hexagonal GaBS2 in P-6m2, #187, +1.2% biaxial strain in the (0001) plane by HSE06@PBE -> calculated Eg (direct) 3.256 eV
orthorhombic Ti3HfSi8 in C222, #21, +1% biaxial strain in the (001) plane by SevenNet-l3i5 (machine-learned potential) -> E_strained − E_unstrained 2.528 meV/atom, half-trace of the in-plane stress tensor (compression negative) 2.724 GPa